Q: What does r2SCAN+rVV10 give for MgGaAsTe in Pca21?
A: The lowest optical vibration at Γ is 46 cm⁻¹, the highest vibration at Γ, with the longitudinal shift is 317 cm⁻¹ and the largest principal static permittivity is 10.7.

Q: What does r2SCAN+D4 give for BiAsO2S in P21/c?
A: The lowest optical vibration at Γ is 38 cm⁻¹ and the highest vibration at Γ, with the longitudinal shift is 752 cm⁻¹.

Q: What does r2SCAN+U give for MgV4O9 in P4/n?
A: The lowest optical vibration at Γ is 64 cm⁻¹.

Task: estimate the r²SCAN result for Sc7O2N5 in Immm.
Answer: lowest optical vibration at Γ 141 cm⁻¹ and highest vibration at Γ, without the longitudinal shift 573 cm⁻¹

Task: estimate the r2SCAN+U result for NiTi2O5 in Cmcm.
Answer: lowest optical vibration at Γ 109 cm⁻¹

Task: estimate the r2SCAN+U result for BiVO3 in P21/c.
Answer: lowest optical vibration at Γ 31 cm⁻¹

Q: What does r2SCAN+rVV10 give for Mg4Te3S in P3m1?
A: The lowest optical vibration at Γ is 31 cm⁻¹, the highest vibration at Γ, with the longitudinal shift is 389 cm⁻¹ and the mean frequency of the polar vibrations is 250 cm⁻¹.

Q: What does r²SCAN give for Ir2B in P63/mmc?
A: The lowest optical vibration at Γ is 27 cm⁻¹ and the highest vibration at Γ, without the longitudinal shift is 664 cm⁻¹.

Task: estimate the r2SCAN+U result for CrNbO4 in C2/m.
Answer: lowest optical vibration at Γ 109 cm⁻¹

Q: What does r2SCAN+U give for Na14Cu7Ti5Sn2O28 in P2/m?
A: The lowest optical vibration at Γ is 50 cm⁻¹.

Task: estimate the r2SCAN+U result for Mg3NiO4 in Pm-3m.
Answer: lowest optical vibration at Γ 226 cm⁻¹

Task: estimate the r2SCAN+rVV10 result for BeGaAsTe in P3m1.
Answer: lowest optical vibration at Γ 62 cm⁻¹, highest vibration at Γ, with the longitudinal shift 539 cm⁻¹ and largest principal static permittivity 10.9